Simulation summary

[PBE+D3] GaInSe3 (space group P63/mmc, no. 194): cell volume per atom = 25.4 A^3/atom
[DFT (LDA)] Al3Pt2Nb (space group Pmc21, no. 26), fixed NbPt2Si3 cell: mean nearest-neighbour (NN) spacing = 2.465 Å, average distance from the Al site to its first coordination shell = 2.607 Å
[revPBE+D3] MgZn2SeTe2 (space group P3m1): elastic constant C13 = 31.10 GPa, elastic constant C33 = 78.62 GPa, elastic constant C44 = 11.27 GPa, isotropic Poisson ratio (VRH) = 0.354, polycrystalline longitudinal sound velocity = 3.720 km/s, transverse elastic wave velocity in the polycrystal = 1.769 km/s
[DFT-PBEsol] Li2HSeCl (space group Imma, no. 74): ΔEf = -1.07 eV atom⁻¹
[DFT-PBEsol] Cd3Mg3As4 (space group P-42m, no. 111): frequency of the lowest Γ-point optical mode (negative values denote imaginary frequencies) = -51.18 1/cm
[DFT-PBE] Sn2AgPt (space group P-3m1, no. 164), fixed PtCuSn2 cell: mean nearest-neighbour (NN) spacing = 2.679 Å, average distance from the Ag site to its 8 nearest neighbors = 2.772 Å
[DFT-PBEsol] MnFeNi2 (space group Pmmm): ΔEf = -0.04 eV atom⁻¹
[DFT-r2SCAN] NiFe7B4 (space group Amm2, no. 38), pressure: 10 GPa: net magnetization = 1.32 μB/atom